First-principles data

r²SCAN predicts that TiVO4 (Pc) (remark: doubtful: it includes the strain energy of another functional's geometry) has a formation energy of -2.95 eV/atom.